Simulation summary

We ran DFT (r2SCAN) on an O vacancy near the interface of orthorhombic HfO₂(100) on amorphous Al₂O₃ (5.8 Å into the orthorhombic HfO2 from interface 2, at a site bonded to 3 Hf, Fermi level at the VBM of orthorhombic HfO2, against O2 molecules) (remark: one site in one model; not checked against measurements) and found that its formation energy (charge +2) is 0.62 eV, its formation energy (charge +1) is 3.50 eV, its formation energy (charge 0) is 6.89 eV, its formation energy (charge -1) is 11.46 eV and its formation energy (charge -2) is 16.00 eV.
When an O atom (bonded to 4 In; 2.84 Å from the defect) at interstitial H (charge -1; as a hydroxyl; nearest metals In at 2.6 Å, In at 2.6 Å, In at 2.8 Å, In at 2.9 Å and Zn at 2.9 Å) in amorphous In-Ga-Zn-O (In:Ga:Zn = 10:1:1) is calculated with DFT (r2SCAN) (remark: such values missed their lab check; a learned potential made the glass; metals trap two of the electrons, and in HSE06 such forms are almost never as stable as charge +1; includes a lasting rearrangement of the glass), the quadrupole coupling C_Q of ¹⁷O is 2.17 MHz and the field-gradient asymmetry η is 0.05.